Computed values

- Ga2O3 (amorphous), Ga atom (with a share of the trapped electrons; neighbours O at 1.90 and 1.95 Å; H at 1.68 Å; nearest metal Ga at 2.47 Å; 1.2 Å from the defect) at an O vacancy with one H 2.4 Å away (charge -1; as H on metal; the missing O was bonded to 4 Ga; the metals nearest to the vacant site are Ga at 1.2 Å, Ga at 1.5 Å, Ga at 3.2 Å, Ga at 3.4 Å and Ga at 3.4 Å): r²SCAN (remark: such values missed their lab check; a learned potential made the glass; metals trap two of the electrons) ⁷¹Ga QCC (C_Q) -25.6 MHz, EFG asymmetry parameter η 0.81
- Al2Te3 monolayer in the α-In2Se3 structural family, coherent reversal path at constant lattice: HSE06 on r2SCAN+rVV10 geometries (remark: not checked against measurements; may be much lower on another path; not at this method's own saddle) ferroelectric switching energy barrier 147.05 meV per 5-atom cell
- a-InGaZnO4 model prepared by cooling at 3 K/ps, In atom (bonded to 4 O and 1 H; to 5 O without the defect; 2.02 Å from the defect) at an O vacancy holding two H (charge +2; as one H on metal and a hydroxyl; the missing O was bonded to 2 In and 2 Zn; nearest metals In at 2.1 Å, In at 2.1 Å, Zn at 2.2 Å, Zn at 2.5 Å and Ga at 3.4 Å): r²SCAN (remark: not checked against measurements; a learned potential made the glass; without the cell's charged background, about 0.2 eV higher per unit of positive charge; with the core hole its sign may differ) In 1s XPS binding energy shift (initial-state approximation) referenced to the mean of all In sites in the defect-free film 0.63 eV, change in the atom's initial-state In 1s binding energy on introducing the defect 0.66 eV
- surface step SiH4* + F* → SiH3* + HF* on Si-terminated tetragonal MoSi2(112) with 16.9 F per nm² already adsorbed, supercell area of 1.24 nm²: optB88-vdW//rev-vdW-DF2 (remark: the same calculation in rev-vdW-DF2 missed its lab check on clean surfaces' barriers; the surface itself rearranges; the layer rearranges into a higher form than its reference, and a lower one may exist; the layer has a lower arrangement that the search missed; the layer rearranges into a lower form than its reference; may include a further rebuilding of the surface; the barrier may be too low, as DFT didn't follow the whole path) activation barrier for the back reaction starting from separately adsorbed products 1.57 eV
- amorphous GaZnO_x (Ga/Zn = 5/1), O atom (bonded to 3 Ga; 3.85 Å from the defect) at interstitial H (charge -1; as a hydroxyl; nearest metals Zn at 2.5 Å, Ga at 2.5 Å, Ga at 2.6 Å, Ga at 2.6 Å and Ga at 2.8 Å): HSE06 on r2SCAN geometries (remark: such values missed their lab check; a learned potential made the glass; metals trap two of the electrons) ¹⁷O NMR quadrupolar coupling parameter C_Q 5.95 MHz
- polar orthorhombic ZrO2 (space group 29) with cation-site Al at 12.5% and compensating O vacancies on 3.12% of the O sublattice, epitaxially strained to the (001) plane of the polar phase at 0% biaxial strain, in its own lowest-energy orientation, single Zr28Al4O62 SQS: LDA (remark: not checked against measurements; the best-oriented polar phase is strongly distorted) excess energy over the monoclinic thin film 21.7 meV per formula unit
- tetragonal P42/nmc ZrO2 with N occupying 3.12% of anion sites and compensating V_O on 1.56% of O sites, lattice-matched to the (111) plane of the polar phase at -2% biaxial strain, in its own lowest-energy orientation, Zr32O61N2 supercell: r2SCAN+rVV10 (remark: this method missed its lab check) energy above the polar Pca2_1 film -9.4 meV per formula unit
- Ni(CO)4* → Ni(CO)3* + CO* on the (110) face of NiAl, Al/Ni-terminated, with 4.3 CO nm⁻² preadsorbed, supercell area of 0.94 nm²: harmonic transition-state theory on RPBE//rev-vdW-DF2 (remark: any barrier to entering the layer is left out; may be too fast, as any rise to the separated fragments isn't counted) log10 of the reactive sticking coefficient at 300 °C, neglecting site blocking by the layer -9.4